{"formula": "Na6HgO4", "sg": "P63mc, #186", "xc": "r2SCAN", "field gradient Vzz (Hg) [×10²¹ V/m²]": -11.1, "field gradient's asymmetry (Hg)": 0.00, "quadrupole coupling size (Hg) [MHz]": 104, "highest NQR line (Hg) [MHz]": 52.2}
{"formula": "FeCo3Al2", "sg": "P4/mmm, #123", "xc": "r2SCAN + SOC", "orbital moments (spins along c, Fe) [μB]": 0.049, "orbital moments (spins along a, Fe) [μB]": 0.045}
{"formula": "Cu0.375Mg0.625WO4", "sg": "P2/c, #13", "case": "random solid solution", "xc": "r2SCAN", "net spin moment [μB/atom]": 0.00}
{"formula": "TaMnPt2", "sg": "Pmmm, #47", "xc": "r2SCAN + SOC", "magnetic anisotropy constant [MJ/m³]": 1.10, "magnetic anisotropy energy [meV per magnetic atom]": 0.43}
{"formula": "Ag6SiO4(SO4)", "sg": "I41/amd, #141", "case": "at a temperature of 300 K", "xc": "r2SCAN", "four phonon percent of heat carrying phonons scattering": 14}
{"formula": "Rb2Na3ReO6", "sg": "C2/m, #12", "case": "Mo on the Re site (Mo_Re)", "xc": "r2SCAN with HSE06 band edges", "remark": "further charges may be stable", "emission width at 300 K (electron capture at charge 0) [eV]": 0.66}
{"formula": "VNi9Si2", "sg": "P4/mmm, #123", "xc": "r2SCAN + SOC", "magnetic anisotropy constant [MJ/m³]": 0.011, "magnetic anisotropy energy [meV per magnetic atom]": 0.0083}
{"formula": "CuAlTeS", "sg": "I212121, #24", "xc": "r2SCAN", "hole polaron mass [m_e]": 0.69}
{"formula": "LaBO3", "sg": "Pnma", "xc": "GW (G0W0@r2SCAN)", "calculated least direct gap [eV]": 7.56, "calculated band gap with spin-orbit coupling [eV]": 7.52, "calculated least direct gap with spin-orbit coupling [eV]": 7.56}
{"formula": "La5GaGe2", "sg": "I4/mcm, #140", "xc": "r2SCAN", "states at the Fermi level [per eV per atom]": 0.74}
{"formula": "skutterudite IrP3", "case": "Se on the P site (Se_P)", "xc": "HSE06", "transition level above valence band (+1/0) [eV]": 0.14, "transition level below conduction band (+1/0) [eV]": 0.58, "transition level above valence band (0/-1) [eV]": 0.15, "transition level below conduction band (0/-1) [eV]": 0.57}
{"formula": "BaMgIrZn2", "sg": "P4/mmm", "xc": "r2SCAN", "field gradient Vzz (Ir) [×10²¹ V/m²]": 13.2, "field gradient's asymmetry (Ir)": 0.00, "quadrupole coupling size (Ir) [MHz]": 260, "highest NQR line (Ir) [MHz]": 130}